Calculated properties

Formula; Space group; Theory; Reflectance (450 nm) [%]; Reflectance (550 nm) [%]; Reflectance (633 nm) [%]; Reflectance (650 nm) [%]
RhAuBi6; R-3; r2SCAN+rVV10; 66; 68; 70; 71
SrYMg4; F-43m; r²SCAN; 49; 41; 69; 71